First-principles data

Within HISS, YCd₂SbO₆ [R3] is found to have a bulk elastic modulus of 174 GPa.
carbon dioxide [C222₁] was studied in N12-SX, where its theoretical Eg^dir equals 9.488 eV.
Within r2SCAN, Li₃BaSr₂P₃ [R32] is found to have an average volume per atom of 23.5 Å³ per atom.
Within HSE06, Cu₅Sn [R32] (in the Cu₅Ge lattice) is found to have a theoretical energy band gap of 0.00 eV. Experiment gives unstrained Cu5Sn (phase not stated) a band gap of 0 eV (metallic, no gap).
In3Te4 [R-3m] (+1% biaxial strain in the (0001) plane) was studied in HISS, where its D(E) averaged from about 0.2 eV below to about 0.2 eV above EF equals 0.192 states/eV per atom.
Within r2SCAN, La2AgIn3 [P3m1] is found to have a lattice parameter a of 4.917 Å, a lattice constant c of 7.983 Å, a calculated density of 7.253 g/cm³, an avg. NN distance rNN of 3.038 Å, a shortest In–neighbor distance in the first coordination shell of 2.879 Å and a distance from In to its farthest first-shell neighbor of 3.817 Å.
AgAlTe2 [I-42d] (+1.6% uniaxial strain along [110]) was studied in r2SCAN, where its strain energy per atom equals 1.131 meV atom⁻¹ and its uniaxial stress (tension positive) equals 0.736 GPa.
Mg₂HgZn₂S₅ [R3m] (in the Mg₂HgZn₂Se₅ lattice) was studied in PET-OMat-S (machine-learned potential), where its min. optical phonon freq. at Γ (imag. as negative) equals 29.24 cm^-1.
Within SevenNet-l3i5+D3(BJ) (machine-learned potential), KRb3Pd2O4 [Cm] is found to have a formation energy of -1.04 eV per atom.
Within optB88-vdW, Sn3S2Se2Te2 [P3m1] (remark: without LO-TO splitting) is found to have a highest Γ-point phonon frequency of 270 cm^-1.
VPd₂Pt [P4/mmm] ((100) plane strained biaxially by -0.8%) was studied in r2SCAN, where its average volume per atom equals 14.5 Å³ per atom.
Li₃CeBi₂ [P3̄m1] ((101̄0) plane strained biaxially by -1.5%) was studied in PET-OMat-S (machine-learned potential), where its strain energy per atom equals 2.571 meV atom⁻¹ and its ⟨σ∥⟩ (tension positive) equals -1.142 GPa.